Formula, Space group, System, Functional, Remark, Result
Ge5C, "I-4m2, tetragonal", "neutral vacancy on the Ge sublattice (site 1 of 3), supercell of 30 atoms", DFT-PBE, -, D(E) averaged from about 0.4 eV below to about 0.4 eV above EF 0.127 states/eV per atom
Mo, -, "Ni substitutional, sublattice concentration 1/32", DFT-PBE, doubtful, substitution energy E_sub 0.75 eV